{"formula": "InGaZnO4 with an amorphous structure", "case": "O atom (of a hydroxyl; neighbours In at 2.15 Å (which has 6 O), In at 2.25 Å (6 O), In at 2.51 Å (6 O); H at 0.991 Å; 0.99 Å from the defect) at interstitial H (charge +1; as a hydroxyl; nearest metals In at 2.5 Å, In at 2.7 Å, Ga at 2.7 Å, Ga at 2.9 Å and In at 3.1 Å)", "xc": "LAK on r2SCAN geometries", "remark": "such values missed their lab check; a learned potential made the glass", "C_Q(¹⁷O) [MHz]": -5.05, "quadrupole asymmetry parameter η": 0.48}